Simulation summary

At the r2SCAN+rVV10 level, wurtzite Al₀.₇₅Sc₀.₂₅N doped with Zr (18.8% of cation sites), charge-compensated by cation vacancies (6.25% of cation sites) (stress-free, one quasi-random Al24Sc12Zr9N48 cell) shows an effective coordination number of nitrogen of 3.6 and a d_mean(N), bond length of 1.986 Å.

According to r2SCAN+rVV10, planar-constrained hexagonal h-GaN with 4.17% of the cations replaced by Zn and 2.08% by Ta (stress-free, one quasi-random Ga45Zn2TaN48 cell) has an effective coordination number of nitrogen of 3.5 and a d_mean(N), bond length of 1.939 Å.

At the r2SCAN+rVV10 level, wurtzite Al₀.₇₅Sc₀.₂₅N doped with Hf (6.25% of cation sites), charge-compensated by cation vacancies (2.08% of cation sites) ((0001) film at -2% biaxial strain, one quasi-random Al32Sc12Hf3N48 cell) shows an effective coordination number of nitrogen of 3.7 and a d_mean(N), bond length of 1.926 Å.

According to r2SCAN+rVV10, zinc blende Al0.83Sc0.17N with Lu on 12.5% of the cation sites (stress-free, one quasi-random Al34Sc8Lu6N48 cell) has an effective coordination number of nitrogen of 3.8 and a d_mean(N), bond length of 1.948 Å.

According to r2SCAN+rVV10, zb-AlN:Zn,Si with Zn on 8.33% and Si on 8.33% of cation sites (stress-free, one quasi-random Al40Zn4Si4N48 cell) has an effective coordination number of nitrogen of 3.9 and a d_mean(N), bond length of 1.879 Å.

According to r2SCAN+rVV10, w-Al₀.₆₇Sc₀.₃₃N:(Ca,O) with Ca substituting 8.33% of cations and O substituting 8.33% of anions (stress-free, one quasi-random Al28Sc16Ca4N44O4 cell) has an effective coordination number of nitrogen of 3.7, a d_mean(N), bond length of 1.960 Å, an effective coordination number of oxygen of 3.2 and a d_mean(O), bond length of 1.973 Å.

According to r2SCAN+rVV10, Al₀.₇₅Sc₀.₂₅N:La (16.7 cat%), layered hexagonal structure with the layers fixed flat (clamped to the wurtzite phase's (0001) plane at +1% biaxial strain, one quasi-random Al28Sc12La8N48 cell) has an effective coordination number of nitrogen of 3.2 and a d_mean(N), bond length of 1.937 Å.

At the r2SCAN+rVV10 level, wurtzite Al0.67Sc0.33N with Gd on 16.7% of the cation sites (stress-free, one quasi-random Al24Sc16Gd8N48 cell) shows an effective coordination number of nitrogen of 3.5 and a d_mean(N), bond length of 1.994 Å.

At the r2SCAN+rVV10 level, halite-type Al₀.₇₅Sc₀.₂₅N with indium replacing 4.17% of the host cations (stress-free, one quasi-random Al34Sc12In2N48 cell) shows an effective coordination number of nitrogen of 5.8 and a d_mean(N), bond length of 2.088 Å.

At the r2SCAN+rVV10 level, wurtzite-type Al₀.₆₇Sc₀.₃₃N with boron substituted on 16.7% of the cation sites ((0001) film at -2% biaxial strain, one quasi-random Al24Sc16B8N48 cell) shows an effective coordination number of nitrogen of 2.8 and a d_mean(N), bond length of 1.773 Å.

According to r2SCAN+rVV10, Ca-Zr co-doped wurtzite AlN with 4.17% Ca and 4.17% Zr on the cation sites (stress-free, one quasi-random Al44Ca2Zr2N48 cell) has an effective coordination number of nitrogen of 3.9 and a d_mean(N), bond length of 1.903 Å.

At the r2SCAN+rVV10 level, Al₀.₇₅Sc₀.₂₅N:Y (16.7 cat%), layered hexagonal structure with the layers fixed flat (clamped to the wurtzite phase's (0001) plane at 0% biaxial strain, one quasi-random Al28Sc12Y8N48 cell) shows an effective coordination number of nitrogen of 3.4 and a d_mean(N), bond length of 1.937 Å.

According to r2SCAN+rVV10, rs-AlN with 25 cation% Mg and 8.33 cation% Mo (stress-free, one quasi-random Al32Mg12Mo4N48 cell) has an effective coordination number of nitrogen of 5.7 and a d_mean(N), bond length of 2.053 Å.

At the r2SCAN+rVV10 level, rock salt Al0.75Sc0.25N with Gd on 8.33% of the cation sites (stress-free, one quasi-random Al32Sc12Gd4N48 cell) shows an effective coordination number of nitrogen of 5.5 and a d_mean(N), bond length of 2.106 Å.

At the r2SCAN+rVV10 level, sphalerite-type Al₀.₆₇Sc₀.₃₃N with 4.17% Mg occupancy of the cation sites and 4.17% O occupancy of the anion sites (stress-free, one quasi-random Al30Sc16Mg2N46O2 cell) shows an effective coordination number of nitrogen of 3.8, a d_mean(N), bond length of 1.952 Å, an effective coordination number of oxygen of 3.7 and a d_mean(O), bond length of 1.992 Å.

According to r2SCAN+rVV10, Zn-Nb co-doped wurtzite GaN with 25% Zn and 12.5% Nb on the cation sites (stress-free, one quasi-random Ga30Zn12Nb6N48 cell) has an effective coordination number of nitrogen of 3.9 and a d_mean(N), bond length of 1.966 Å.